Simulation summary

formula, space group, functional, remark, bulk modulus [GPa]
HfTiZrNi4Si4, Imm2, DFT-HSE06, -, 186
Mg7InSn2, I4/mmm, DFT-PBEsol, -, 42
Fe3AlSi2, P4/mmm, MACE-MPA-0 (machine-learned potential), -, 270
Au5Cu6Zn, Immm, DFT-PBEsol, -, 165
tetragonal HfTiNbSn, P4mm, DFT-PBEsol, -, 128
cubic ordered Al0.75Ga0.25Sb, P-43m, DFT (LDA), -, 57
Ni6CoCu2In6, R-3, PET-OMat-S (machine-learned potential), -, 106
orthorhombic Sc6Cd5Si, Cmmm, MACE-MPA-0 (machine-learned potential), -, 64
triclinic La2PtAuGe4, P-1, PET-MAD-S 1.6 (machine-learned potential), -, 80
orthorhombic Mg3TaTi2Os6, Cmmm, DFT-r2SCAN, -, 196
tetragonal V3S2, I4/mmm, rVV10, -, 77
orthorhombic SrPd2Sb, Pnma, DFT-PBEsol, -, 84
monoclinic In3Ga5Al2P6As4, C2, PET-OMAD-S (machine-learned potential), -, 68
monoclinic ZrPt2S2Se4, Cm, rVV10, -, 41
Ag2HgGeS2Se2, Fmm2, DFT-PBEsol, -, 60
trigonal Y9Al3SO2, P-3m1, DFT-PBEsol, -, 84
trigonal Co2Ni7, P-31m, EAM (force field), -, 179
triclinic Co4Sb4Te3S, P1, MACE-MPA-0 (machine-learned potential), -, 103
monoclinic Mg2HgSe3, Cc, DFT-PBEsol, -, 48
monoclinic SrScCuTe3, P2_1/m, DFT-PBEsol, -, 42
Ta2C, Pnma, DFT-PBEsol, -, 275
tetragonal In4AlPAs4, I-4m2, DFT-PBEsol, -, 61
rhombohedral ordered InAs0.2Sb0.8, R-3m, DFT-PBEsol, -, 59
rhombohedral Ti3VCN3, R3m, PET-OMAD-S (machine-learned potential), -, 277
Sr2La2CoTe2O12, R-3, DFT-PBEsol, -, 109
orthorhombic TiTaNi2AlSi3, Pmm2, DFT-r2SCAN, -, 171
rhombohedral Cd5SSeTe3, R3m, PET-OMat-S (machine-learned potential), -, 38
tetragonal MnFeCoPd, P4mm, PET-OMat-S (machine-learned potential), doubtful: it relaxed to a cell whose proportions differ from the given one's by over 8%, 129
In7P6As, Cm, GFN1-xTB (tight binding), -, 66
monoclinic CaAu3Sn3, P2_1/m, DFT-PBEsol, -, 59
rhombohedral InGa3N2As2, R3m, DFT-r2SCAN, -, 91
cubic Hf4Ir4Co4Zn3In, P-43m, PET-OMat-S (machine-learned potential), -, 182